trigonal Mg₂BaCl₆ in P3̄1m, trigonal / DFT-HSE06 / computed band gap Eg: 6.8 eV